Calculated properties

Within HISS, a vacancy on a W site near the interface of amorphous Al$_2$O$_3$ on monolayer WSe$_2$ (in monolayer WSe$_2$, 3.2 Å from interface 2, coordinated by 6 Se) (remark: one site in one model; shallow levels aren't counted; includes a wider rearrangement of the stack; the carrier is trapped on other atoms nearby; a broken-symmetry spin state) is found to have a stable charge state with the Fermi level at the VBM of monolayer WSe$_2$ of 0.00 e and a stable defect charge at E$_C$ − E$_F$ = 0 in 1L WSe$_2$ of -3 e. interstitial H in amorphous In-Ga-Sn oxide (In:Ga:Sn = 4:1:1) (mean over sites) was studied in HISS + transition-state theory with r2SCAN prefactors (remark: a learned potential made the glass; not checked against measurements), where its log10 proton hopping rate [s⁻¹], lowest-E$_a$ jump to a neighboring O, charge +1, 100 °C equals 1.8, its log10 proton hopping rate [s⁻¹], lowest-E$_a$ jump to a neighboring O, charge +1, 250 °C equals 5.1 and its log10 proton hopping rate [s⁻¹], lowest-E$_a$ jump to a neighboring O, charge +1, 400 °C equals 6.9. Within HSE06 on r2SCAN geometries, an O atom (bonded to 2 Ga and 1 Zn at 1.84 to 1.96 Å) in amorphous Ga-Zn oxide (Ga:Zn = 5:1) (defect-free, quenched sample 6) (remark: such values missed their lab check; a learned potential made the glass) is found to have a nuclear quadrupole coupling constant C_Q of ¹⁷O of 3.91 MHz. An In atom (with a share of the trapped electrons; neighbours O at 2.18, 2.24, 2.25 and 2.36 Å; nearest metal In at 3.08 Å; 1.6 Å from the defect) at an O vacancy holding one H (charge -1; as H on metal; the missing O was bonded to 2 In and 2 Ga; nearest metals In at 1.6 Å, In at 2.0 Å, Ga at 2.2 Å, Ga at 3.0 Å and Ga at 3.3 Å) in amorphous In-Ga oxide (In:Ga = 2:1) was studied in DFT (r2SCAN) (remark: a learned potential made the glass; it may ionize in a larger cell; metals trap two of the electrons, and in HSE06 such forms are almost never as stable as charge +1; includes a lasting rearrangement of the glass), where its s-electron gain inside the atomic sphere vs. the same atom with no defect equals 0.17. Within PBEsol ΔSCF on r2SCAN+rVV10 geometries, a C atom (in C8H24N4Ta; bonded to 3 H and N; one of 8 alike) of reacted Ta(NMe2)5 (split into C8H24N4Ta (on Mo and O) and C2H6N (on Mo)) on Mo(110)-(2×1)-O (θ = 1/2, 3-fold hollow sites) (0.89 nm⁻² coverage) (remark: not checked against measurements; other products may be lower) is found to have a C 1s binding energy plus the adsorbate-free surface's work function, minus the 1s binding energy of C bonded to 3 H and N in gas-phase Ta(NMe2)5 of -0.10 eV. Si(SiH$_3$)$_2$(OH)-H + HF$_2$⁻ + NH$_4$⁺ (aq), Si-H bond cleavage (Si cluster) (associative reaction path, 1 M etchant as a preformed complex, 3 added explicit waters) was studied in LC-ωPBE-D3(BJ)/SMD//B3LYP-D4 (remark: this method missed its lab check; the change with temperature is unreliable), where its log10 of the Eyring rate constant per bond (s⁻¹) at 80 °C and 1 M preassociated etchant equals 0.2. A Si dangling bond (backed by two Si and one Ge, a centre of the Pb family) near the interface of SiO2 on Si0.75Ge0.25(001) strained to Si (0.9 Å into the Si0.75Ge0.25 from interface 1, total charge 0, reaction: Si-F + H2O → Si-OH + HF) was studied in DFT (r2SCAN) (remark: one path at one site in one model; the reactants have a lower arrangement; not checked against measurements), where its forward activation energy equals 0.89 eV and its reaction energy, ΔE equals -0.05 eV. Cr-segregated Cu(111)/Ru(0001) coincidence interface (one solute per 0.72 nm² of interface, lattice-matched at 13:12 surface cells with a 16.1° twist, mismatch strain of -2.7% and -2.7% taken up by Ru) was studied in DFT (r2SCAN) (remark: not checked against measurements; an idealized interface, with no sites tried inside the Ru; the conductor would break within itself first), where its solute energy on the Ru cleavage surface minus that on a substitutional site in bulk Cu (negative means segregation) equals 0.02 eV.